Computed values

compound; symmetry; system; functional; remark; result
Mg1 O1; Fm-3m, no. 225; vacant Mg site, charge -1, spin 1/2, about C4v symmetry, nucleus: O with 6 Mg at 2.08 to 2.15 Å, 2.93 Å from the atom with the most spin, mean of 4 alike; DFT-HSE06; HSE06, which gave the structure, may spread the hole too far; "smallest-magnitude principal value of the ¹⁷O hyperfine tensor 2.78 MHz; ¹⁷O A-tensor eigenvalue of intermediate magnitude 2.81 MHz; largest-magnitude principal value of the ¹⁷O hyperfine tensor -11.9 MHz; core spin-polarisation contribution to A_iso(¹⁷O) 3.91 MHz"
C1 Ta1; Fm-3m, no. 225; Co diffusion via vacancies, on C's site, paired with a vacancy of C, rich limits set by the pure elements or spontaneous vacancies, ignoring other compounds; optB86b-vdW on r²SCAN geometries; "the same calculation in r2SCAN missed its lab check; diffusion in real samples may be far faster"; "Q with thermal equilibrium vacancies (Ta-rich limit) 2.50 eV; Q with thermal equilibrium vacancies (C-rich limit) 3.10 eV"
amorphous InGaZnO4 with one added Sc atom; -; charge +3, mean over cells' lowest sites; DFT-r2SCAN; "this method missed its lab check; a learned potential made the glass"; separation of the scandium atom from its closest neighbor 2.02 Å
gas-phase dissociative ionization e⁻ + nPrOH → nPr + OH⁺ + 2 e⁻; -; parent molecule: 1-propanol; CCSD(T)//ωB97X-D3(BJ); -; thermodynamic energy threshold E_thr at 0 K 16.90 eV
Pd; Fm-3m; solute Cd on the (111) surface, unreconstructed, with the B step (close-packed, with a triangular microfacet), on the vicinal (332) surface with terraces 12.7 Å wide, one Cd per 8.2 Å of step; r²SCAN+rVV10 on rescaled PBEsol geometries; "not checked against measurements; run without spin, though the metal is nearly magnetic"; "step binding energy (most stable step site vs. most stable terrace site, positive if the step is favored) 0.16 eV; change in step energy per unit length on moving Cd from the terrace to the step -19 meV/Å; dilute-limit Boltzmann estimate of log10(best step site occupancy/best terrace site occupancy) at 25 °C 2.7; dilute-limit Boltzmann estimate of log10(best step site occupancy/best terrace site occupancy) at 200 °C 1.7; dilute-limit Boltzmann estimate of log10(best step site occupancy/best terrace site occupancy) at 400 °C 1.2"
low-density amorphous InGaZnO4 (4.75 g/cm³); -; O atom (bonded to 1 In, 1 Ga and 1 Zn at 1.83 to 2.13 Å), defect-free, quenched sample 5; HSE06 on r²SCAN geometries; "such values missed their lab check; a learned potential made the glass; the sign means little, as η is near 1"; nuclear quadrupole coupling constant C_Q of ¹⁷O 3.27 MHz
Al1 Ti1; P4/mmm, no. 123; L10 structure, in tension along [001], other stresses relaxed; DFT-r2SCAN; -; "ε_trans (⊥ load, ⊥ [100]) at ε_axial = +1% -0.3 %; ε_trans (⊥ load, ⊥ [100]) at ε_axial = +2.5% -0.8 %; ε_trans (⊥ load, ⊥ [100]) at ε_axial = +5% -1.5 %; ε_trans (⊥ load, ⊥ [100]) at ε_axial = +7.5% -2.1 %; ε_trans (⊥ load, ⊥ [100]) at ε_axial = +10% -2.8 %; ε_trans (⊥ load, ⊥ [100]) at ε_axial = +12.5% -3.3 %"
gaseous InCl2(OEt); -; name: dichloro(ethoxo)indium; CCSD(T)//ωB97X-D3(BJ); "not checked against measurements; the ion is at best metastable"; adiabatic IE 9.56 eV
SiH2(SiH3)–Br + HF reaction in water (Si–Br cleavage, cluster model of Si following a halogen etch); -; 3 further explicit waters, etchant at 1 mol/L, associative path; LC-ωPBE-D3(BJ)/SMD//B3LYP-D4; this method missed its lab check; "Gibbs free energy of the reactant complex relative to the separated reactants at 25 °C 31.9 kJ mol⁻¹; relative Gibbs energy of the intermediate adduct (25 °C, separated reactants taken as zero) 4.1 kJ mol⁻¹; G(product complex) − G(separated reactants) at 25 °C -14.7 kJ mol⁻¹"
amorphous ZrO2 with one added Ru atom; -; charge -1, Fermi level at mid-gap, mean over cells' lowest sites; DD-PBE0 on r²SCAN geometries; "not checked against measurements; a learned potential made the glass"; solution energy referenced to the isolated Ru atom -0.84 eV
the aqueous cleavage of the Si-N bond of Si(NHSiH3)2(NH2)-NHSiH3 (a cluster model of silicon nitride) by H3PO4; -; 3 further explicit waters, etchant at 1 mol/L, associative path; ωB97M-V/SMD//B3LYP-D4; this method missed its lab check; G(product complex) − G(separated reactants) at 25 °C -55.1 kJ mol⁻¹
NbCl5 adsorption complex on clean W(110); -; coverage 0.88 per nm², intact; r²SCAN+rVV10; "this method missed its lab check; at best metastable, as a reacted form is lower in r2SCAN+rVV10"; binding energy to the surface (negative if bound) -4.89 eV
the gas-phase ion-pair formation e⁻ + AlMeI2 → AlMeI⁺ + I⁻ + e⁻; -; -; B2GP-PLYP-D3(BJ)//ωB97X-D3(BJ); not checked against measurements; thermodynamic energy threshold E_thr at 0 K 7.26 eV
H/Si(001)-(2×1), H-covered everywhere but the reaction site; -; reaction H2S(g) → SH* + H* (dissociative adsorption) at the two atoms of one dimer (bare Si and bare Si), 2.36 nm² cell; r²SCAN+rVV10; -; "zero-point vibrational energy (ZPVE) correction to the barrier height, measured from the adsorbed state -0.05 eV; ZPE contribution to the saddle-point energy relative to the separated reactants 0.03 eV; change in the pre-reaction adsorption energy on including ZPE 0.08 eV; change in zero-point energy from the separated reactants to the product 0.07 eV"
the Mo-terminated A15 Mo3Al(001) / 7 atomic planes of Ta-terminated rock-salt TaN(111) / Mo-terminated A15 Mo3Al(001) junction; -; listed from the bottom up, matched at 5:15:5 surface cells, strained by up to 2.1%, each crystal's close-packed rows turned from the last one's by 13° then 13°; DFT-r2SCAN; "this method missed its lab check; an idealized interface; it has moments that may be an artifact; a lower structure may exist"; W_ad (TaN/upper Mo3Al) 4.24 J/m2
AlN(0001) with 3/4 ML NH2 and 1/4 ML NH3 on the top-layer Al atoms; -; reaction Hacac → C5H7O2* + H* (Hacac = acetylacetone (enol)), 1.00 nm² cell, gas at 10 Pa; transition-state theory on r²SCAN+rVV10; "this method missed its lab check on sticking probabilities; from a constrained structure, not a true saddle; the polar slab has an unscreened field; with estimated vibrations"; "k_B T² d ln k/dT for the reaction from the adsorbed state at 250 °C 0.65 eV; log10 of the attempt frequency for reaction from the adsorbed state in s⁻¹ at 250 °C 12.9; log10(k/s⁻¹) from the adsorbed state at 250 °C 6.6; log10 k_r (reverse reaction, k_r in s⁻¹) at 250 °C 7.2; base-10 logarithm of the per-site forward rate in s⁻¹ at 250 °C, assuming no reverse reaction -0.9"